Relaxed structures from a DFT study of these cases:
- the reaction Zn* + F* + H(Me2amd)(g) → Zn(Me2amd)* + HF(g) (Me2amd = N,N'-dimethylacetamidinate) at the added Zn atom (originally bonded to 5 F) on ZnF2(110) with one added ZnF2 unit
- the reaction Zn(Me2amd)* + F* → ZnF(Me2amd)(g) (Me2amd = N,N'-dimethylacetamidinate) at the added Zn atom (originally bonded to 5 F) on ZnF2(110) with one added ZnF2 unit
- the reaction Zn* + 2 F* → ZnF2(g) at the added Zn atom (originally bonded to 5 F) on ZnF2(110) with one added ZnF2 unit
- the reaction Zn* + 2 F* + H(Me2amd)(g) → ZnF(Me2amd)(g) + HF(g) (Me2amd = N,N'-dimethylacetamidinate) at the added Zn atom (originally bonded to 5 F) on ZnF2(110) with one added ZnF2 unit
- the etch reaction ZnF2(s) + H(Me2amd)(g) → ZnF(Me2amd)(g) + HF(g) (Me2amd = N,N'-dimethylacetamidinate) of bulk ZnF2 (P42/mnm)
- the added Zn atom (originally bonded to 5 F) carrying 1 Me2amd (the surface has 1 F fewer; Me2amd = N,N'-dimethylacetamidinate) on ZnF2(110) with one added ZnF2 unit

They can include metastable forms and reference structures, such as a clean host or a free molecule. Learned potentials proposed many of the starting structures, and made any amorphous part.

A slab (C4F97H9N2Zn49), relaxed in r2SCAN+rVV10 with the first 40 atoms held:
161
Lattice="13.2354 0 0 6.6177 12.4841 0 0 0 30" pbc="T T F"
F 0.038 0 6
F 6.654 0 6
F 6.655 3.121 6
F 13.273 3.121 6
F 6.655 6.242 6
F 13.272 6.242 6
F 6.656 9.364 6
F 13.272 9.363 6
F 4.474 1.561 6.997
F 11.092 1.561 6.997
F 4.474 4.682 6.997
F 11.091 4.682 6.997
F 4.474 7.803 6.997
F 11.091 7.803 6.997
F 11.091 10.924 6.997
F 17.709 10.924 6.997
Zn 6.56 1.561 7.133
Zn 13.178 1.561 7.133
Zn 6.56 4.682 7.133
Zn 13.178 4.682 7.133
Zn 6.56 7.803 7.133
Zn 13.178 7.803 7.133
Zn 6.56 10.924 7.133
Zn 13.178 10.924 7.133
F 2.024 1.561 7.246
F 8.642 1.561 7.245
F 8.642 4.682 7.246
F 15.259 4.682 7.246
F 8.642 7.803 7.246
F 15.259 7.803 7.245
F 8.642 10.924 7.246
F 15.259 10.924 7.246
Zn 3.267 0 7.312
Zn 9.885 0 7.311
Zn 3.267 3.121 7.311
Zn 9.884 3.121 7.311
Zn 9.884 6.242 7.312
Zn 16.502 6.242 7.311
Zn 9.884 9.363 7.312
Zn 16.502 9.363 7.311
F 13.078 3.124 8.548
F 13.081 6.255 8.536
F 13.072 9.353 8.542
F 13.08 -0.001 8.554
F 6.462 3.12 8.556
F 6.466 6.243 8.555
F 6.46 9.365 8.555
F 13.085 12.477 8.561
F 10.009 0.034 9.268
F 3.395 3.115 9.26
F 10.004 3.145 9.287
F 10.018 6.238 9.291
F 3.368 6.25 9.265
F 10.031 9.336 9.284
F 16.61 9.366 9.262
F 10.012 12.454 9.264
F 1.318 1.551 10.419
F 14.559 4.674 10.41
F 14.551 10.928 10.418
Zn 3.301 1.552 10.536
F 7.928 1.564 10.463
Zn 13.226 3.106 10.538
Zn 3.304 4.678 10.548
F 7.923 4.67 10.495
Zn 6.617 6.243 10.545
Zn 13.224 6.225 10.492
F 7.926 7.814 10.481
F 14.545 7.815 10.489
Zn 13.223 9.389 10.508
F 7.932 10.918 10.454
Zn 16.538 10.939 10.53
Zn 6.618 0.011 10.574
F 5.281 1.544 10.643
Zn 9.921 1.589 10.602
Zn 6.602 3.117 10.558
F 5.278 4.68 10.631
F 5.279 7.813 10.633
Zn 9.925 7.797 10.632
Zn 16.542 7.809 10.552
Zn 6.607 9.367 10.555
Zn 9.921 10.905 10.586
F 18.517 10.931 10.647
Zn 6.614 12.478 10.554
F 11.918 1.552 10.673
Zn 9.92 4.664 10.675
F 11.93 4.678 10.658
F 11.95 7.807 10.731
F 11.919 10.928 10.677
F 3.208 0.024 11.842
F 3.217 3.124 11.854
F 9.862 3.067 11.937
F 16.471 6.244 11.856
F 9.816 6.253 11.883
F 9.854 9.394 11.905
F 16.459 9.373 11.854
F 16.426 12.454 11.852
F 13.473 3.075 12.531
F 13.55 6.176 12.497
F 6.581 6.254 12.533
F 13.47 9.474 12.542
F 6.774 0.006 12.588
F 6.601 3.063 12.556
F 6.653 9.402 12.559
F 6.747 12.473 12.561
F 11.332 4.718 13.495
F 11.33 7.756 13.608
Zn 13.412 7.802 13.59
F 8.615 4.618 13.725
Zn 3.368 0.024 13.791
Zn 9.931 0.01 13.792
F 11.226 1.535 13.846
Zn 3.298 3.121 13.801
Zn 3.388 6.241 13.795
Zn 16.615 9.385 13.794
F 11.254 10.974 13.791
Zn 13.27 1.556 13.949
Zn 6.629 4.648 13.933
Zn 13.271 4.661 13.879
Zn 9.877 6.147 13.904
Zn 6.678 7.804 13.936
F 8.707 7.807 13.869
Zn 9.931 9.397 13.917
Zn 6.68 1.54 14.013
F 4.58 1.576 13.964
Zn 10.011 3.193 14.013
F 4.55 4.651 13.958
F 4.576 7.819 13.967
Zn 6.675 10.943 14.008
Zn 13.252 10.899 14.029
F 17.802 10.957 13.952
F 2.115 1.578 14.125
F 15.333 4.735 14.134
F 15.369 7.805 14.072
F 8.736 11.018 14.08
F 8.747 1.518 14.157
F 15.328 10.866 14.173
F 13.178 0.033 15.15
F 6.63 3.114 15.142
F 13.233 3.167 15.105
F 6.574 6.225 15.082
F 13.122 6.367 15.099
F 13.057 9.083 15.118
F 6.636 9.355 15.119
F 13.208 12.435 15.174
Zn 11.606 7.586 15.689
F 10.424 9.096 15.784
N 10.282 6.072 15.901
N 10.421 3.702 15.958
H 8.783 7.511 16.337
H 10.074 1.694 16.372
H 11.769 2.188 16.547
C 10.686 4.846 16.487
C 10.733 2.488 16.719
H 8.304 5.842 16.678
C 9.125 6.558 16.73
H 10.566 2.616 17.787
H 12.319 4.371 17.77
C 11.391 4.945 17.814
H 9.418 6.702 17.774
H 11.621 5.981 18.055
H 10.791 4.533 18.628

A slab (C4F97H9N2Zn49), relaxed in r2SCAN+rVV10 with the first 40 atoms held:
161
Lattice="13.2354 0 0 6.6177 12.4841 0 0 0 30" pbc="T T F"
F 0.038 0 6
F 6.654 0 6
F 6.655 3.121 6
F 13.273 3.121 6
F 6.655 6.242 6
F 13.272 6.242 6
F 6.656 9.364 6
F 13.272 9.363 6
F 4.474 1.561 6.997
F 11.092 1.561 6.997
F 4.474 4.682 6.997
F 11.091 4.682 6.997
F 4.474 7.803 6.997
F 11.091 7.803 6.997
F 11.091 10.924 6.997
F 17.709 10.924 6.997
Zn 6.56 1.561 7.133
Zn 13.178 1.561 7.133
Zn 6.56 4.682 7.133
Zn 13.178 4.682 7.133
Zn 6.56 7.803 7.133
Zn 13.178 7.803 7.133
Zn 6.56 10.924 7.133
Zn 13.178 10.924 7.133
F 2.024 1.561 7.246
F 8.642 1.561 7.245
F 8.642 4.682 7.246
F 15.259 4.682 7.246
F 8.642 7.803 7.246
F 15.259 7.803 7.245
F 8.642 10.924 7.246
F 15.259 10.924 7.246
Zn 3.267 0 7.312
Zn 9.885 0 7.311
Zn 3.267 3.121 7.311
Zn 9.884 3.121 7.311
Zn 9.884 6.242 7.312
Zn 16.502 6.242 7.311
Zn 9.884 9.363 7.312
Zn 16.502 9.363 7.311
F 6.464 0 8.548
F 13.081 6.244 8.55
F 13.075 9.354 8.54
F 6.462 3.127 8.558
F 13.083 3.129 8.559
F 6.467 6.244 8.56
F 6.461 9.362 8.557
F 19.7 12.482 8.556
F 10.024 0.005 9.257
F 3.394 3.12 9.26
F 10.027 3.156 9.259
F 3.382 6.232 9.264
F 10.012 6.288 9.297
F 10.014 9.344 9.297
F 16.622 9.361 9.263
F 10.003 12.43 9.27
F 1.316 1.563 10.424
F 7.933 1.566 10.427
F 14.56 10.938 10.41
Zn 6.614 0.011 10.546
Zn 3.306 1.538 10.512
Zn 9.924 1.572 10.524
F 7.935 4.683 10.467
F 14.55 4.684 10.463
Zn 13.226 6.233 10.532
F 7.935 7.807 10.499
F 14.549 7.79 10.46
Zn 16.54 7.797 10.546
Zn 6.609 9.36 10.55
Zn 13.219 9.377 10.499
F 7.933 10.913 10.487
F 5.292 1.561 10.648
Zn 6.612 3.124 10.561
Zn 13.229 3.112 10.558
Zn 3.306 4.67 10.556
Zn 9.926 4.722 10.578
Zn 6.619 6.243 10.556
F 5.282 7.795 10.648
Zn 16.54 10.928 10.552
Zn 6.621 12.481 10.551
F 11.912 1.561 10.657
F 5.286 4.68 10.662
F 11.924 4.686 10.69
Zn 9.925 7.846 10.707
F 11.94 7.789 10.723
Zn 9.924 10.862 10.666
F 11.925 10.941 10.662
F 18.52 10.93 10.655
F 3.217 0.034 11.831
F 9.826 0.008 11.837
F 3.208 3.108 11.847
F 9.835 3.103 11.813
F 16.448 9.357 11.848
F 9.855 6.235 11.928
F 16.45 6.236 11.851
F 9.934 9.369 11.999
F 6.651 9.363 12.543
F 13.439 9.424 12.472
F 0.107 0.033 12.552
F 6.781 0.032 12.56
F 6.692 3.095 12.567
F 13.408 3.094 12.566
F 6.694 6.221 12.555
F 13.414 6.22 12.593
F 11.238 4.627 13.739
Zn 13.357 7.855 13.732
Zn 3.346 0.002 13.771
Zn 3.307 3.116 13.793
Zn 9.988 3.094 13.763
Zn 3.364 6.229 13.792
Zn 16.613 9.364 13.791
Zn 16.57 12.482 13.784
F 11.217 1.541 13.908
F 4.577 1.565 13.914
F 4.552 4.658 13.929
Zn 9.82 6.194 13.91
F 4.581 7.793 13.92
Zn 6.672 10.931 13.925
F 17.824 10.941 13.878
F 8.719 10.97 13.941
F 11.253 10.997 13.863
Zn 13.289 10.972 13.927
Zn 6.66 1.566 14.011
Zn 13.286 1.557 14.009
F 8.685 4.548 13.976
Zn 6.645 4.658 13.991
Zn 13.242 4.662 13.956
Zn 6.687 7.802 13.954
F 11.288 7.804 13.995
F 8.722 7.86 13.984
F 8.751 1.545 14.108
F 2.125 1.568 14.146
F 15.32 4.711 14.124
F 15.372 7.78 14.089
F 15.381 10.91 14.107
Zn 9.995 9.406 14.351
F 13.328 9.34 14.991
F 13.199 3.146 15.144
F 6.612 6.239 15.105
F 6.525 9.372 15.093
F 19.841 12.466 15.13
F 6.543 3.111 15.158
F 13.113 6.332 15.196
F 13.245 12.476 15.159
F 10.217 6.072 15.816
Zn 11.595 7.282 16.092
N 10.08 9.718 16.341
H 8.029 10.136 16.327
H 9.009 11.596 16.434
C 8.937 10.55 16.757
C 11.144 9.754 17.149
N 11.971 8.721 17.215
H 13.85 9.669 17.464
H 12.373 11.409 17.58
H 13.827 7.928 17.728
H 8.816 10.537 17.842
C 13.262 8.847 17.878
H 10.679 11.71 17.946
C 11.461 10.96 17.985
H 13.148 9 18.955
H 11.657 10.699 19.026

A slab (C4F97H9N2Zn49), relaxed in r2SCAN+rVV10 with the first 40 atoms held:
161
Lattice="13.2354 0 0 6.6177 12.4841 0 0 0 30" pbc="T T F"
F 0.038 0 6
F 6.654 0 6
F 6.655 3.121 6
F 13.273 3.121 6
F 6.655 6.242 6
F 13.272 6.242 6
F 6.656 9.364 6
F 13.272 9.363 6
F 4.474 1.561 6.997
F 11.092 1.561 6.997
F 4.474 4.682 6.997
F 11.091 4.682 6.997
F 4.474 7.803 6.997
F 11.091 7.803 6.997
F 11.091 10.924 6.997
F 17.709 10.924 6.997
Zn 6.56 1.561 7.133
Zn 13.178 1.561 7.133
Zn 6.56 4.682 7.133
Zn 13.178 4.682 7.133
Zn 6.56 7.803 7.133
Zn 13.178 7.803 7.133
Zn 6.56 10.924 7.133
Zn 13.178 10.924 7.133
F 2.024 1.561 7.246
F 8.642 1.561 7.245
F 8.642 4.682 7.246
F 15.259 4.682 7.246
F 8.642 7.803 7.246
F 15.259 7.803 7.245
F 8.642 10.924 7.246
F 15.259 10.924 7.246
Zn 3.267 0 7.312
Zn 9.885 0 7.311
Zn 3.267 3.121 7.311
Zn 9.884 3.121 7.311
Zn 9.884 6.242 7.312
Zn 16.502 6.242 7.311
Zn 9.884 9.363 7.312
Zn 16.502 9.363 7.311
F 13.077 6.246 8.55
F 13.067 9.355 8.538
F 13.072 12.482 8.545
F 6.456 3.124 8.556
F 13.081 3.125 8.561
F 6.465 6.248 8.559
F 6.461 9.362 8.557
F 19.7 12.482 8.558
F 10.036 0.005 9.255
F 3.402 3.114 9.261
F 10.037 3.152 9.257
F 3.396 6.236 9.262
F 10.02 6.286 9.292
F 10.021 9.337 9.305
F 16.634 9.361 9.262
F 10.017 12.441 9.271
F 1.322 1.562 10.422
F 7.934 1.566 10.409
F 7.934 4.681 10.447
F 14.557 4.679 10.439
F 14.554 7.788 10.442
F 14.564 10.94 10.388
Zn 6.62 0.012 10.538
Zn 3.309 1.542 10.529
Zn 9.928 1.57 10.522
Zn 13.232 6.229 10.532
F 7.944 7.81 10.497
Zn 16.547 7.797 10.546
Zn 6.618 9.365 10.547
Zn 13.231 9.375 10.492
F 7.944 10.918 10.463
Zn 16.546 10.928 10.549
Zn 6.615 3.124 10.56
Zn 13.234 3.112 10.565
Zn 3.309 4.67 10.551
Zn 9.928 4.716 10.576
Zn 6.623 6.243 10.551
Zn 9.931 10.877 10.638
Zn 6.628 12.482 10.557
F 5.293 1.558 10.663
F 11.918 1.557 10.678
F 5.288 4.678 10.658
F 11.929 4.684 10.688
F 5.29 7.802 10.66
Zn 9.93 7.833 10.714
F 11.942 7.792 10.733
F 11.928 10.938 10.673
F 18.528 10.934 10.665
F 3.202 0.023 11.845
F 9.81 0.006 11.832
F 9.813 3.096 11.807
F 16.444 6.234 11.845
F 16.442 9.36 11.843
F 3.211 3.114 11.853
F 9.837 6.22 11.913
F 9.917 9.396 12.011
F 6.804 0.038 12.549
F 6.688 6.214 12.547
F 6.711 9.391 12.536
F 13.479 9.43 12.458
F 0.159 0.024 12.561
F 6.706 3.101 12.565
F 13.436 3.097 12.57
F 13.473 6.199 12.579
F 11.261 4.604 13.676
Zn 13.36 7.843 13.715
Zn 3.335 0.016 13.787
Zn 9.956 0.001 13.779
Zn 3.319 3.13 13.8
Zn 9.99 3.096 13.756
Zn 3.354 6.235 13.787
F 11.317 7.74 13.804
Zn 16.634 9.369 13.784
F 17.832 10.953 13.839
F 11.222 1.543 13.878
F 4.584 1.568 13.908
F 4.562 4.671 13.926
Zn 9.887 6.183 13.921
F 4.587 7.786 13.869
Zn 6.69 7.809 13.916
F 8.722 7.815 13.929
F 11.265 11.018 13.855
Zn 13.309 10.975 13.893
Zn 6.668 1.578 14
Zn 13.291 1.574 14.004
F 8.702 4.555 13.987
Zn 6.662 4.675 13.994
Zn 13.245 4.687 13.982
Zn 6.688 10.943 13.955
F 8.756 1.545 14.119
F 15.379 7.8 14.104
F 15.392 10.906 14.13
F 8.741 10.99 14.123
F 2.132 1.589 14.165
F 15.328 4.719 14.153
Zn 10.048 9.371 14.164
F 13.261 9.345 14.96
F 13.2 0.007 15.136
F 13.19 3.159 15.149
F 6.626 6.263 15.104
F 6.459 9.369 15.069
F 13.25 12.477 15.142
F 6.546 3.121 15.153
F 13.091 6.381 15.187
F 10.325 5.986 15.812
Zn 11.561 7.373 16.131
N 10.209 9.066 16.168
H 8.232 8.376 16.313
H 8.374 10.092 16.673
C 8.863 9.121 16.787
H 11.83 11.651 16.771
C 11.175 9.658 16.964
H 10.114 11.496 17.207
N 12.149 8.861 17.285
H 13.787 10.181 17.371
C 11.109 11.087 17.376
H 8.926 8.876 17.852
C 13.355 9.348 17.93
H 14.083 8.542 17.971
H 11.386 11.229 18.422
H 13.147 9.678 18.952

A slab (C4F97H9N2Zn49), relaxed in r2SCAN+rVV10 with the first 40 atoms held:
161
Lattice="13.2354 0 0 6.6177 12.4841 0 0 0 30" pbc="T T F"
F 0.038 0 6
F 6.654 0 6
F 6.655 3.121 6
F 13.273 3.121 6
F 6.655 6.242 6
F 13.272 6.242 6
F 6.656 9.364 6
F 13.272 9.363 6
F 4.474 1.561 6.997
F 11.092 1.561 6.997
F 4.474 4.682 6.997
F 11.091 4.682 6.997
F 4.474 7.803 6.997
F 11.091 7.803 6.997
F 11.091 10.924 6.997
F 17.709 10.924 6.997
Zn 6.56 1.561 7.133
Zn 13.178 1.561 7.133
Zn 6.56 4.682 7.133
Zn 13.178 4.682 7.133
Zn 6.56 7.803 7.133
Zn 13.178 7.803 7.133
Zn 6.56 10.924 7.133
Zn 13.178 10.924 7.133
F 2.024 1.561 7.246
F 8.642 1.561 7.245
F 8.642 4.682 7.246
F 15.259 4.682 7.246
F 8.642 7.803 7.246
F 15.259 7.803 7.245
F 8.642 10.924 7.246
F 15.259 10.924 7.246
Zn 3.267 0 7.312
Zn 9.885 0 7.311
Zn 3.267 3.121 7.311
Zn 9.884 3.121 7.311
Zn 9.884 6.242 7.312
Zn 16.502 6.242 7.311
Zn 9.884 9.363 7.312
Zn 16.502 9.363 7.311
F 13.08 6.253 8.546
F 13.079 9.348 8.543
F 6.46 3.126 8.556
F 13.083 3.133 8.555
F 6.466 6.244 8.561
F 6.462 9.362 8.56
F 13.083 12.478 8.554
F 19.697 12.481 8.555
F 3.403 3.132 9.256
F 10.022 3.15 9.259
F 3.371 6.244 9.267
F 10.025 6.28 9.294
F 10.019 9.347 9.296
F 16.611 9.358 9.266
F 10.008 12.43 9.264
F 16.639 12.482 9.259
F 1.312 1.561 10.41
F 7.933 1.558 10.416
F 14.554 4.687 10.442
F 14.561 10.929 10.415
Zn 3.307 1.553 10.496
Zn 9.921 1.56 10.526
F 7.935 4.685 10.459
Zn 13.224 6.227 10.515
F 7.93 7.808 10.496
F 14.547 7.801 10.497
Zn 13.221 9.385 10.506
F 7.926 10.912 10.499
Zn 6.613 0.009 10.562
F 5.295 1.563 10.65
Zn 6.617 3.124 10.556
Zn 13.233 3.111 10.557
Zn 3.309 4.685 10.557
Zn 9.925 4.704 10.586
Zn 6.62 6.244 10.566
F 5.28 7.792 10.643
Zn 16.541 7.804 10.554
Zn 6.607 9.358 10.561
Zn 16.541 10.924 10.554
F 18.518 10.926 10.649
Zn 19.851 12.483 10.552
F 11.906 1.565 10.65
F 5.288 4.685 10.662
F 11.923 4.68 10.672
Zn 9.925 7.829 10.68
F 11.951 7.798 10.75
Zn 9.92 10.874 10.668
F 11.925 10.931 10.665
F 3.204 0.063 11.801
F 3.203 3.127 11.834
F 9.807 3.079 11.814
F 9.838 6.227 11.913
F 16.464 6.249 11.866
F 16.474 9.363 11.868
F 16.45 12.475 11.856
F 9.895 9.347 11.969
F 13.49 9.456 12.515
F 0.041 0.038 12.553
F 6.832 0.026 12.566
F 6.708 3.104 12.554
F 13.435 3.084 12.559
F 6.695 6.232 12.571
F 13.44 6.182 12.56
F 6.596 9.346 12.565
F 11.274 4.572 13.612
Zn 13.393 7.838 13.635
F 11.281 10.996 13.603
Zn 3.349 0.025 13.746
F 8.69 10.999 13.745
Zn 3.304 3.138 13.779
Zn 9.996 3.073 13.766
Zn 3.385 6.243 13.809
F 11.305 7.828 13.841
Zn 16.633 9.367 13.809
Zn 16.526 12.461 13.804
F 11.205 1.513 13.938
F 4.582 1.591 13.857
F 4.563 4.668 13.937
Zn 9.872 6.17 13.894
Zn 6.674 10.933 13.938
Zn 6.653 1.548 13.98
Zn 13.282 1.56 14
F 8.707 4.532 13.984
Zn 6.666 4.654 13.988
Zn 13.241 4.664 13.958
F 4.596 7.802 14.011
Zn 6.724 7.811 13.998
F 8.761 7.845 14.009
Zn 13.245 10.913 13.992
F 17.808 10.948 13.968
F 8.738 1.526 14.136
F 2.124 1.599 14.129
F 15.323 4.737 14.133
F 15.373 7.806 14.067
Zn 9.976 9.46 14.186
F 15.333 10.864 14.16
F 6.546 3.092 15.136
F 13.189 3.152 15.142
F 6.643 6.229 15.122
F 13.102 9.191 15.094
F 6.675 9.397 15.133
F 13.15 12.45 15.146
F 6.675 12.474 15.141
F 13.165 6.413 15.154
F 10.457 6.012 15.693
H 10.721 12.076 15.679
Zn 11.721 7.529 15.888
H 8.929 11.891 15.97
N 10.135 10.107 16.087
C 9.933 11.549 16.246
C 10.072 9.396 17.214
N 10.733 8.258 17.325
H 10.124 11.885 17.266
H 8.561 10.661 18.091
H 11.146 6.507 18.381
H 9.449 6.952 18.402
C 10.466 7.354 18.44
C 9.237 9.862 18.378
H 8.634 9.028 18.738
H 9.859 10.195 19.212
H 10.621 7.845 19.404
